First-principles data

1. trigonal Ag₂ScInO₄ (silver scandium indium oxide) (No. 164), vacancy on the O sublattice, crystallographic site 2d, x/a = 1/3, y/b = 2/3, z/c = 0.08: r2SCAN with HSE06 band edges (remark: further charges may be stable) unpaired electrons (charge +2) 0.00, unpaired electrons (charge +1) 1, unpaired electrons (charge 0) 0.00